First-principles data

orthorhombic Ag2 As1 Li2 Sb3 Sn2 [Fmm2, orthorhombic] (-2.4% biaxial strain parallel to (100)) was studied in DFT-PBE, where its a equals 9.475 Å, its lattice parameter b equals 9.193 Å, its lattice parameter c equals 12.18 Å, its density ρ equals 5.679 g/cm3, its average nearest-neighbor distance equals 2.705 Å and its shortest Li nearest-neighbour distance equals 2.764 Å.
Within DFT-PBEsol, cubic Au1 Ga1 Sc1 Y1 [P-43m, cubic] (-1.6% biaxial strain parallel to (001)) is found to have a volume per atom of 20.3 Å3/atom.